{"compound": "non-crystalline SiO2 with 4.1 surface OH groups per square nanometer", "system": "reaction O-H* + Hf(NEtMe)4 → O-Hf(NEtMe)3* + HNEtMe (Hf(NEtMe)4 = tetrakis(ethylmethylamido)hafnium) at a full inhibitor layer of trimethoxy(propyl)silane (bound by Si(nPr)(OMe)3 + H* → SiC5H13O2* + CH4O; 2.8 per nm²), less one molecule per cell,, 1.45 nm² supercell", "method": "HSE06-D3(BJ)//r2SCAN+rVV10", "remark": "not checked against measurements; crowded by its periodic images; from a constrained structure, not a true saddle; one patch of a glass that a learned potential made; the slab has a lower form", "ΔE‡ (from the adsorbed state) [eV]": 0.23}
{"compound": "H-covered Si(001)-2×1", "system": "reaction SiCl2(g) + H* → SiHCl2* (insertion in a surface bond) at a surface Si atom, 2.36 nm² surface cell", "method": "rev-vdW-DF2//r2SCAN+rVV10", "remark": "not checked against measurements", "transition-state energy relative to the adsorbed state [eV]": 0.65, "saddle-point energy relative to the separated reactants [eV]": 0.09, "Ea,rev [eV]": 1.83, "Ea,overall (largest energy increase from any state to a later one) [eV]": 0.65}